Simulation summary

| crystal | system | method | remark | result |
|---|---|---|---|---|
| clean anatase-TiO<sub>2</sub>(101) slab | surface Ti atom (bonded to 5 O, and to F of the adsorbate; 0.9 Å below the adsorbate-free surface's top heavy atom; one of 2 alike) beside reacted hexafluorobutadiene (rearranged), at a coverage of 0.86/nm² | PBEsol ΔSCF on r2SCAN+rVV10 geometries | its lab check passed, but had no case like this; other products may be lower; less sure for a transition metal in a compound | Ti 2p3/2 core-level shift with respect to the substrate line -0.11 eV |
| clean TiN(100) slab | surface Ti atom (bonded to 5 N, and to I of the adsorbate; 0.1 Å below the adsorbate-free surface's top heavy atom) beside intact adsorbed HI, at a coverage of 0.86/nm² | r2SCAN ΔSCF on r2SCAN+rVV10 geometries | its lab check passed, but had no case like this; at best metastable, as a reacted form is lower | Ti 2p3/2 core-level shift with respect to the substrate line 0.06 eV; Ti 2p3/2 BE shift from the substrate line (initial-state part only) 0.13 eV; final-state (screening) contribution to the Ti 2p3/2 binding energy shift from the substrate line -0.07 eV |
| bare C54-phase TiSi<sub>2</sub>(001) | surface Ti atom (bonded to 8 Si, and to O of the adsorbate; 0.1 Å above the adsorbate-free surface's top heavy atom) beside reacted SiMe3(OMe) (split into C3H9Si (on Si and Ti) and CH3O (on Ti)), at a coverage of 0.64/nm² | PBEsol ΔSCF on r2SCAN+rVV10 geometries | its lab check passed, but had no case like this; the thin slab distorts; the surface is metastable, as it has a lower form; other products may be lower | Ti 2p3/2 core-level shift with respect to the substrate line 0.97 eV |
| Ge(100)-(2×1) with every dimer capped by one OH and one H, the OH groups aligned on one side of the row | Ti atom (in Cl3Ti; bonded to 3 Cl, and to O of the surface) of the adsorbed product of the step O-H* + TiCl4 → O-TiCl3* + HCl, at a coverage of 0.78/nm² | PBEsol ΔSCF on r2SCAN+rVV10 geometries | not checked against measurements; the product may have lower forms; less sure, as electrons probably drifted into a level that the hole pulls down; less sure for a transition metal in a compound | Ti 2p3/2 core-level shift with respect to Ti bound to 4 Cl atoms in gaseous TiCl<sub>4</sub> -3.12 eV |
| bare Pd(111) | Ti atom (in Cl3Ti; bonded to 3 Cl, and to 3 Pd of the surface) of the adsorbed product of the step TiCl4 → TiCl3* + Cl*, coverage 0.95 per nm² | PBEsol ΔSCF on r2SCAN+rVV10 geometries | not checked against measurements; the product may have lower forms; less sure for a transition metal in a compound | XPS chemical shift of Ti 2p3/2 vs. Ti bonded to 4 Cl in TiCl<sub>4</sub>(g) (adsorbate-free surface work function added) -4.02 eV |
| amorphous HfO2 with 6.7 OH per nm² | Ti atom (in C9H21O3Ti; bonded to 3 O, and to 2 O of the surface) of the adsorbed product of the step O-H* + Ti(OiPr)4 → O-Ti(OiPr)3* + iPrOH, coverage 0.84 per nm² | r2SCAN ΔSCF on r2SCAN+rVV10 geometries | not checked against measurements; one small patch, and a learned potential made the glass; the product may have lower forms; less sure for a transition metal in a compound | core-level Ti 2p3/2 binding-energy shift (relative to Ti bonded to 4 O in gaseous Ti(OiPr)4) -0.56 eV; initial-state part of the Ti 2p3/2 shift (relative to Ti bonded to 4 O in gaseous Ti(OiPr)4) 0.43 eV; final-state (screening) part of the Ti 2p3/2 shift (relative to Ti bonded to 4 O in gaseous Ti(OiPr)4) -0.99 eV |
| adsorbate-free Mo(110) | Ti atom (bonded to 4 O) of intact adsorbed Ti(OiPr)4, at a coverage of 0.65/nm² | PBEsol ΔSCF on r2SCAN+rVV10 geometries | not checked against measurements; less sure for a transition metal in a compound | core-level Ti 2p3/2 binding-energy shift (relative to Ti bonded to 4 O in gaseous Ti(OiPr)4, after adding the adsorbate-free surface's work function) -1.84 eV |